Simulation summary

When YScIrCu (F-43m) is calculated with r2SCAN meta-GGA, the Y-4d N(EF) per eV per Y atom is 0.59, the Sc-3d N(EF) per eV per Sc atom is 0.58, the Ir-5d N(EF) per eV per Ir atom is 0.36 and the Cu-3d N(EF) per eV per Cu atom is 0.12.